First-principles data

When gaseous Rh(CH3CH2O)F5 is calculated with PBE0-D3(BJ)//ωB97X-D3(BJ) (remark: spin-contaminated; a ground state's spin is unsure; a species has a lower, rearranged form), the energy of the quartet relative to the doublet is -3.9 kJ/mol.

We ran LDA on an anatase cell of 32 TiO2 units in which aluminum replaces 2 of the titanium atoms and 1 oxygen atom is missing (minimum-energy configuration among those examined, no residual stress, sp. gr. C2/m, anatase parent-cell axes (a ≤ b)) (remark: the same calculation in PBEsol on the r2SCAN+rVV10 structure missed its lab check) and found that its ε_∞,aa is 6.50, its high-frequency dielectric constant along b is 6.37 and its ε_∞ (E ∥ c) is 5.98.

We ran RPBE on r2SCAN geometries on titanium impurity atoms dissolved in AlMo3 (Pm-3n) (rich limits from the elemental reference phases or the onset of spontaneous vacancy formation, neglecting secondary compound phases) (remark: the same calculation in r2SCAN missed its lab check; this route is in doubt) and found that its activation energy for Mo-vacancy-mediated diffusion at equilibrium under Mo-rich conditions, referenced to the most stable site is 6.24 eV and its activation energy for Mo-vacancy-mediated diffusion at equilibrium under Al-rich conditions, referenced to the most stable site is 5.93 eV.

When fluorine on the oxygen site in sinoite (disilicon dinitride oxide) (net spin moment: 1 μB for charge 0, 0 μB for charge -1, metastable defect configuration for charge 0) is calculated with DD-r2SCAN (remark: one charge is never the lowest (negative U); it has rearranged away from the named sites), the transition level ε(0/−) measured from the VBM is 4.14 eV and the transition level ε(0/−) measured down from the CBM is 3.91 eV.